DFT results

Calculations on the reaction F(g) → F(surface) on Si(111) terminated with 1 ML F (one per top Si atom) and carrying an extra 3.5 F/nm² (1.15 nm² cell) with rev-vdW-DF2//r2SCAN+rVV10 (remark: r2SCAN+rVV10 missed its lab check on metals; a rebuilt layer, which a real surface needn't reach) yield a mean differential reaction energy over the range from zero to this coverage of -4.79 eV. With rev-vdW-DF2//r2SCAN+rVV10, we obtain for the reaction 1/2 H2(g) → H(surface) on initially bare GaN(10-10), after adsorbing 4.1 H per nm² (0.99 nm² cell) (remark: not checked against measurements) a mean differential reaction energy over the range from zero to this coverage of -0.92 eV and a coverage-averaged reaction energy, 2.0 nm⁻² → this coverage of -0.98 eV. Calculations on the reaction 1/2 N2(g) → N(surface) on bare Rh(111) following nitrogen adsorption, 8.0 × 10¹⁴ cm⁻² N added (0.75 nm² cell) with r2SCAN+rVV10 (remark: this method missed its lab check; r2SCAN+rVV10's magnetism here may be an artefact) yield a mean differential reaction energy over the range from zero to this coverage of -0.10 eV and a coverage-averaged reaction energy, 5.4 nm⁻² → this coverage of 0.60 eV. With rev-vdW-DF2//r2SCAN+rVV10, we obtain for the reaction Br(g) → Br(surface) on bare Mo(100) following bromine adsorption, 2.5 × 10¹⁴ cm⁻² Br added (0.79 nm² cell) (remark: r2SCAN+rVV10 missed its lab check; r2SCAN+rVV10's magnetism here may be an artefact) a mean differential reaction energy over the range from zero to this coverage of -4.28 eV. Calculations on the reaction HF(g) → F(surface) + 1/2 H2(g) on F-covered ZrN(100) at a coverage of 9.5 F atoms/nm², starting from the clean surface (0.84 nm² cell) with rev-vdW-DF2//r2SCAN+rVV10 (remark: not checked against measurements; a rebuilt layer, which a real surface needn't reach) yield a mean differential reaction energy over the range from zero to this coverage of -1.89 eV. With r2SCAN+rVV10, we obtain for the reaction O(surface) + F2(g) → 2 F(surface) + 1/2 O2(g) on initially bare tetragonal SrTiO3(001), SrO-ended, after replacing 9.9 O per nm² by 2 F each (1.21 nm² cell) (remark: not checked against measurements; a rebuilt layer, which a real surface needn't reach) a mean differential reaction energy over the range from zero to this coverage of -5.45 eV.